Calculated properties

Task: estimate the HSE06 + transition-state theory with a kT/h prefactor result for V_O defect in the interface region of a-Hf0.5Zr0.5O2 on a-SiO2 (0.3 Å into the amorphous Hf0.5Zr0.5O2 from interface 1, total charge 0, reaction: the O vacancy + H2 → 2 H on its cations) (remark: one path at one site in one model; the H2 is bound to the site; not checked against measurements).
Answer: log10(k_rev/s⁻¹) with zero-point energy correction at 125 °C -2.5 and log10(k_rev/s⁻¹) with zero-point energy correction at 400 °C 4.0

Q: What does HSE06 + transition-state theory with a kT/h prefactor give for a N3≡Ga• dangling bond near the SiO2/GaN(1-100) interface (0.7 Å into the GaN from interface 2, total charge +1, reaction: Ga-H + H on an anion → bare Ga + H2) (remark: one path at one site in one model; not checked against measurements)?
A: The log10(k_rev/s⁻¹) with zero-point energy correction at 125 °C is 9.6 and the log10(k_rev/s⁻¹) with zero-point energy correction at 400 °C is 11.2.

Task: estimate the LC-ωPBE + transition-state theory with a kT/h prefactor result for an As3≡Ga• dangling bond near the HfO2/GaAs(110) interface (1.0 Å into the GaAs from interface 2, the lower (110) face of GaAs against HfO2, total charge 0, reaction: Ga• + H2O → Ga-OH + H) (remark: one path at one site in one model; the dangling bond's spin starts on another atom; the released atom ends up bonded, not free; not checked against measurements).
Answer: log10(k_rev/s⁻¹) with zero-point energy correction at 125 °C -2.1 and log10(k_rev/s⁻¹) with zero-point energy correction at 400 °C 4.3

Task: estimate the HSE06 + transition-state theory with a kT/h prefactor result for a regular O atom near the interface of Al2O3 on cation-terminated In0.5Ga0.5As(001) (0.6 Å into the amorphous Al2O3 from interface 1, the upper cation-terminated (001) face of In0.5Ga0.5As against Al2O3, total charge +1, reaction: H in a bond of the channel → H on the interface's O) (remark: one path at one site in one model; the bonds that change differ from those named; not checked against measurements).
Answer: log10(k_rev/s⁻¹) with zero-point energy correction at 125 °C 1.1 and log10(k_rev/s⁻¹) with zero-point energy correction at 400 °C 6.2

Task: estimate the RPBE + transition-state theory with a kT/h prefactor result for a Ge dangling bond back-bonded to three Si atoms near the SiO2/relaxed Si0.75Ge0.25(001) interface (0.5 Å into the Si0.75Ge0.25 from interface 2, total charge 0, reaction: Ge• + NH3 → Ge-NH2 + H) (remark: one path at one site in one model; the bonds that change differ from those named; the released atom ends up bonded, not free; the products have a lower arrangement; not checked against measurements).
Answer: log10(k_rev/s⁻¹) with zero-point energy correction at 125 °C 9.2 and log10(k_rev/s⁻¹) with zero-point energy correction at 400 °C 11.0

Q: What does HISS + transition-state theory with a kT/h prefactor give for a C dangling bond on a top-layer C_Si antisite back-bonded to three C atoms near the polar-face SiO2/4H-SiC interface (model 4) (0.9 Å into the 4H-SiC from interface 1, the Si face, (0001), of 4H-SiC against SiO2, total charge -1, reaction: C-H → bare C + H in a nearby bond) (remark: one path at one site in one model; the bonds that change differ from those named; the products have a lower arrangement; the same calculation in HSE06 missed its lab check)?
A: The log10(k_rev/s⁻¹) with zero-point energy correction at 125 °C is -5.4 and the log10(k_rev/s⁻¹) with zero-point energy correction at 400 °C is 2.3.

Q: What does HSE06 + transition-state theory with a kT/h prefactor give for a vacant N site near the interface of Si3N4 on both polar faces of Al0.25Ga0.75N (3.9 Å into the Al0.25Ga0.75N from interface 1, the metal face, (0001), of Al0.25Ga0.75N against Si3N4, total charge +1, reaction: the N vacancy + H2 → 2 H on its cations) (remark: one path at one site in one model; not checked against measurements)?
A: The log10(k_rev/s⁻¹) with zero-point energy correction at 125 °C is -16.3 and the log10(k_rev/s⁻¹) with zero-point energy correction at 400 °C is -4.2.

Q: What does HISS + transition-state theory with a kT/h prefactor give for a near-interface O vacancy in interface model 3 of SiO2 on Si(001) (2.0 Å into the amorphous SiO2 from interface 1, total charge +1, reaction: among the atoms of Si-H-Si, a step that breaks Si-H and forms Si-Si and O-H) (remark: one path at one site in one model; a more direct path may be much lower; the products have a lower arrangement; not checked against measurements)?
A: The log10(k_rev/s⁻¹) with zero-point energy correction at 125 °C is -9.1 and the log10(k_rev/s⁻¹) with zero-point energy correction at 400 °C is 0.1.

Q: What does HISS + transition-state theory with a kT/h prefactor give for a Si dangling bond (backed by two Si and one Ge, a centre of the Pb family) near the interface of SiO2/Si0.5Ge0.5(001) interface with the Si0.5Ge0.5 strained to Si (0.9 Å into the Si0.5Ge0.5 from interface 1, total charge 0, reaction: Si• + HCl → Si-Cl + H) (remark: one path at one site in one model; a route with other bond changes is lower; the released atom ends up bonded, not free; the products have a lower arrangement; not checked against measurements)?
A: The log10(k_rev/s⁻¹) with zero-point energy correction at 125 °C is 1.4 and the log10(k_rev/s⁻¹) with zero-point energy correction at 400 °C is 6.3.

Task: estimate the HSE06 + transition-state theory with a kT/h prefactor result for V_O defect in the interface region of HfO2 on Ge(001) (2.4 Å into the amorphous HfO2 from interface 1, the upper (001) face of Ge against HfO2, total charge +1, reaction: H in the O vacancy → the vacancy + H on a nearby anion) (remark: one path at one site in one model; the vacancy has moved by the end; more than one step, with one saddle converged; not checked against measurements).
Answer: log10(k_rev/s⁻¹) with zero-point energy correction at 125 °C -21.5 and log10(k_rev/s⁻¹) with zero-point energy correction at 400 °C -7.2

Q: What does r²SCAN + transition-state theory with a kT/h prefactor give for a Ge dangling bond (backed by three O) near the interface of GeO2 on Ge(001) (3.7 Å into the amorphous GeO2 from interface 2, total charge 0, reaction: Ge• + H2O → Ge-OH + H) (remark: one path at one site in one model; the released atom ends up bonded, not free; not checked against measurements)?
A: The log10(k_rev/s⁻¹) with zero-point energy correction at 125 °C is -5.7 and the log10(k_rev/s⁻¹) with zero-point energy correction at 400 °C is 2.1.

Q: What does r²SCAN+rVV10 + transition-state theory with a kT/h prefactor give for a Ga DB backed by three N atoms near the interface of SiO2 with the polar faces of Al0.25Ga0.75N (0.6 Å into the Al0.25Ga0.75N from interface 1, the metal face, (0001), of Al0.25Ga0.75N against SiO2, total charge 0, reaction: among the atoms of Ga-H + HF, a step that breaks Ga-H and F-H and forms Al-F and H-H) (remark: one path at one site in one model; a more direct path may be much lower; an end point may not be fully relaxed; not checked against measurements)?
A: The log10(k_rev/s⁻¹) with zero-point energy correction at 125 °C is 5.0 and the log10(k_rev/s⁻¹) with zero-point energy correction at 400 °C is 8.4.